Simulation summary

With ωB97M-V//r2SCAN+rVV10, we obtain for the reaction Zr(SCH3)4* + 4 H* (on O) → Zr vacancy holding 4 H + Zr(SCH3)4(g) at a top Zr atom (originally bonded to 6 O) on m-ZrO2(-111), clean surface (surface area of 1.33 nm² per cell) (remark: not checked against measurements; a state may be metastable) a desorption energy of the volatile etch product of 5.41 eV.